First-principles data

We ran r2SCAN+rVV10 on rhombohedral Rb3CuSe2 (R-3c) and found that its volume is 37.2 Å³ per atom.
When VCr2Ru (F-43m) is calculated with r2SCAN, the free-carrier plasma frequency is 3.21 eV, the √⟨v_F²⟩ is 2.45 ×10⁵ m/s, the electrical resistivity times electron MFP is 13.0 ×10⁻¹⁶ Ω m² and the spin polarisation of the current is 35 %.